TcMnO3 [Pnma, no. 62], transition: Néel
functional: r2SCAN+U fit to orders
mean-field Néel temperature T_N from energy mapping: 647 K
Curie-Weiss temperature from energy mapping: -620 K
magnon bandwidth from energy mapping: 143 meV
spin-wave velocity (total-energy mapping): 17.8 km/s

FeKSe2 [P21/c, no. 14], transition: Néel
functional: r2SCAN fit to orders, mean field
mean-field Néel temperature T_N from energy mapping: 1997 K

MnNaP [P4/nmm, no. 129], transition: Néel
functional: r2SCAN+rVV10 fit to orders, mean field
mean-field Néel temperature T_N from energy mapping: 1781 K

Mn4NBr5 [I41/a, no. 88], transition: Néel
functional: r2SCAN+U+rVV10 fit to orders
mean-field Néel temperature T_N from energy mapping: 296 K
Curie-Weiss temperature from energy mapping: -733 K
magnon bandwidth from energy mapping: 37 meV

FeTlO2 [Ima2, no. 46], transition: Néel
functional: r2SCAN+U fit to orders, mean field
mean-field Néel temperature T_N from energy mapping: 1206 K

Fe2Co3F15 [C2/c, no. 15], transition: Néel
functional: r2SCAN+U fit to orders
mean-field Néel temperature T_N from energy mapping: 548 K
Curie-Weiss temperature from energy mapping: -566 K
magnon bandwidth from energy mapping: 74 meV
spin-wave velocity (total-energy mapping): 22.0 km/s

Fe2Ca3O5Cl2 [I4/mmm, no. 139], transition: Néel
functional: r2SCAN+U fit to orders, mean field
mean-field Néel temperature T_N from energy mapping: 1189 K

cubic perovskite NiKF3, transition: Néel
functional: r2SCAN+rVV10 fit to orders, mean field
mean-field Néel temperature T_N from energy mapping: 449 K

CrSrO2 [P4/mmm, no. 123], transition: Néel
functional: r2SCAN+U fit to orders, mean field
mean-field Néel temperature T_N from energy mapping: 924 K

MnS [P4/nmm, no. 129]
functional: r2SCAN+rVV10 fit to orders, mean field
mean-field Néel temperature T_N from energy mapping: 1439 K

MnB2O4 [I-4, no. 82], transition: Néel
functional: r2SCAN+U fit to orders, mean field
mean-field Néel temperature T_N from energy mapping: 45 K

Fe2Ca3O5Br2 [I4/mmm, no. 139], transition: Néel
functional: r2SCAN+rVV10 fit to orders, mean field
mean-field Néel temperature T_N from energy mapping: 1468 K

Ca2MnFeO5 [Pnma], transition: Néel
functional: r2SCAN+U fit to orders
mean-field Néel temperature T_N from energy mapping: 592 K
Curie-Weiss temperature from energy mapping: -549 K
magnon bandwidth from energy mapping: 76 meV
spin-wave velocity (total-energy mapping): 24.0 km/s

Ti2Ni2Cs4O9 [C2, no. 5], transition: Néel
functional: r2SCAN+U fit to orders, mean field
mean-field Néel temperature T_N from energy mapping: 1040 K

Ni3(BO3)2 [Pnnm], transition: Néel
functional: r2SCAN+U fit to orders
mean-field Néel temperature T_N from energy mapping: 39 K
Curie-Weiss temperature from energy mapping: 2 K
magnon bandwidth from energy mapping: 17 meV
spin-wave velocity (total-energy mapping): 2.8 km/s
experiment: Curie-Weiss temperature -5 K (kotoite, polycrystal, magnetic susceptibility)

AgCr2K3As4 [C2/m, no. 12], transition: Néel
functional: r2SCAN fit to orders, mean field
mean-field Néel temperature T_N from energy mapping: 809 K

FeLiO2 [I-42d, no. 122], transition: Néel
functional: r2SCAN+U fit to orders
mean-field Néel temperature T_N from energy mapping: 1109 K
Curie-Weiss temperature from energy mapping: -1158 K
magnon bandwidth from energy mapping: 115 meV
spin-wave velocity (total-energy mapping): 38.6 km/s

Rh2PtMnSe6 [R-3, no. 148], transition: Néel
functional: r2SCAN+rVV10 fit to orders, mean field
mean-field Néel temperature T_N from energy mapping: 106 K

Re2Ti2SrBa3O12 [I-42d, no. 122], transition: Néel
functional: r2SCAN fit to orders
mean-field Néel temperature T_N from energy mapping: 422 K
Curie-Weiss temperature from energy mapping: -1149 K
magnon bandwidth from energy mapping: 107 meV

MnBaSbAs [Imm2, no. 44], transition: Néel
functional: r2SCAN fit to orders, mean field
mean-field Néel temperature T_N from energy mapping: 1117 K

Rb3Fe4Cl12 [R-3]
functional: r2SCAN+U+rVV10 fit to orders, mean field
mean-field Néel temperature T_N from energy mapping: 402 K

Rb2NiMnCl6 [P4/mmm]
functional: r2SCAN+U+rVV10 fit to orders, mean field
mean-field Néel temperature T_N from energy mapping: 345 K

Mn2Ca2SbAs3 [Imm2, no. 44], transition: Néel
functional: r2SCAN+rVV10 fit to orders, mean field
mean-field Néel temperature T_N from energy mapping: 1404 K